When a Zn atom (bonded to 4 O; 3.89 Å from the defect) at an O vacancy (charge 0; the missing O was bonded to 1 In and 3 Zn; nearest metals Zn at 1.6 Å, Zn at 1.8 Å, In at 1.9 Å, Zn at 2.5 Å and Ga at 3.3 Å) in non-crystalline InGaZnO₄ is calculated with r²SCAN (remark: not checked against measurements; a learned potential made the glass; with the core hole its sign may differ), the Zn 1s binding energy shift without final-state effects, relative to the Zn average in the defect-free film is 0.12 eV and the defect-induced initial-state shift in the Zn 1s binding energy of the same atom is 0.05 eV.